{"compound": "VOBr2", "space_group": "Immm", "system": "↑↓↑↓ spin stacking of (110) planes", "method": "rev-vdW-DF2", "max. atomic spin moment m_s [Bohr magnetons]": 0.928, "total energy referenced to the ferromagnetically initialised calculation [meV per V atom]": -7.21}